Calculated properties

r2SCAN+rVV10 run on a shorted capacitor of tetragonal (P42/nmc) HfO2 (100) between O-ended RuO2(100) electrodes, 8 cation planes thick, clamped to the polar phase's lattice, pseudocubic indices, fourfold axis in the plane along the polar phase's long axis, rutile RuO2 strained to fit the film, abrupt single-domain model, at the narrower of its two interfaces (remark: not checked against measurements; the film's middle turned polar; an electrode reconstructed; the film reconstructed here) finished: interfacial Hf–Ru contact density (Hf in the film, Ru in the electrode) = 15.3 per nm², smallest interatomic separation between film-side Hf and electrode-side Ru = 2.88 Å, average length of interfacial contacts between Hf atoms of the film and Ru atoms of the electrode = 3.34 Å